dinickel silicide (No. 62), V_Si–B complex, B next to 9 Ni, including the vacancy's formation, B taken from α-rhombohedral B, removed Si referred to the pure element
functional: r²SCAN
remark: not checked against measurements
heat of solution without zero-point correction: 1.27 eV